Formula, Symmetry, Method, Modulus of rigidity [GPa], Modulus of elasticity [GPa]
LiS2Ta, #160, DFT (r2SCAN), 63, 153
B4ScV2, #71, DFT (r2SCAN), 215, 498